InGaZnO₄ with an amorphous structure, Ga atom (with a share of the trapped electrons; neighbours O at 1.85, 1.86 and 1.93 Å; nearest metal Zn at 2.55 Å; 3.03 Å from the defect) at interstitial H (charge -1; as a hydroxyl; nearest metals Zn at 2.5 Å, Zn at 2.5 Å, Ga at 2.7 Å, In at 2.9 Å and Ga at 3.0 Å); HSE06 on r²SCAN geometries (remark: such values missed their lab check; a learned potential made the glass; it may ionize in a larger cell; metals trap two of the electrons, and in HSE06 such forms are almost never as stable as charge +1); quadrupole coupling C_Q of ⁷¹Ga 14.7 MHz; field-gradient asymmetry η 0.62